With MACE-MPA-0 (machine-learned potential), we obtain for Ba2TeSe2 (#139) a lowest q = 0 optical phonon frequency ν_opt (minus sign if imaginary) of 30.04 1/cm.
With GGA-PBEsol, we obtain for PuIn2 (#65) (under biaxial strain of +2.25% in the (100) plane) (remark: not the ground state) a longest center-to-vertex distance in the Pu coordination polyhedron of 3.409 Å and an out-of-plane strain normal to (100) of -1.740 %.